DFT results

[DFT-HSE06] vacant O site near the boundary between non-crystalline HfO2 and non-crystalline InGa3Zn2O8, mixed Ga/In coordination (1 Ga, 3 In), 4.0 Å inside a-InGa3Zn2O8 from interface 2 (remark: one site in one model; a metastable level; the glass itself may hold the carrier; the defect moves or rebonds away from this site; includes a wider rearrangement of the stack; not converged with the cell's size; this method missed its lab check): thermodynamic transition level ε(+1/0) relative to the valence band maximum of amorphous InGa3Zn2O8 = 2.61 eV, thermodynamic transition level (+1/0), energy below the conduction band minimum of amorphous InGa3Zn2O8 = 0.25 eV, thermodynamic transition level ε(+1/0) relative to the valence band maximum of amorphous HfO2 = 2.43 eV, thermodynamic transition level (+1/0), energy below the conduction band minimum of amorphous HfO2 = 3.13 eV
[DFT-r2SCAN] an O vacancy with added H near the interface of amorphous Al2O3 on amorphous InGa3Zn2O8, 5.2 Å into the amorphous Al2O3 from interface 1 (remark: one site in one model; the passivant doesn't stay bonded at the defect; the same calculation in HSE06 missed its lab check): thermodynamic transition level ε(+3/+1) relative to the valence band maximum of amorphous InGa3Zn2O8 = 1.62 eV